Simulation summary

With PET-OMat-S (machine-learned potential), we obtain for Pt₂CuGa intermetallic (space group P4/mmm) a heat of formation of -0.47 eV atom⁻¹.
With HSE06+D3(BJ), we obtain for CF₂OS (space group P2₁/c) a heat of formation of -1.12 eV atom⁻¹.
Calculations on Fe2ZnAl (space group I4/mmm) (spins ferromagnetic) with BEEF-vdW yield a heat of formation of -0.12 eV atom⁻¹.
Calculations on Ni6AlS2 (space group I4mm) with r2SCAN yield a heat of formation of -0.43 eV atom⁻¹.
With HSE06, we obtain for the tungsten aluminum sulfide WAlS₄ (space group Pmmm) (remark: doubtful: it includes the strain energy of another functional's geometry) a heat of formation of -0.50 eV atom⁻¹.
Calculations on CoIrPt₂Cu₂ intermetallic (space group C2/m) with LDA (remark: doubtful: it includes the strain energy of another functional's geometry) yield a heat of formation of 0.04 eV atom⁻¹.
Calculations on ordered TaReS₂.₅Te₁.₅ (space group P3m1) with rev-vdW-DF2 yield a heat of formation of -0.57 eV atom⁻¹.
Calculations on WCu₈ intermetallic (space group I4/mmm) with BEEF-vdW yield a heat of formation of 0.21 eV atom⁻¹.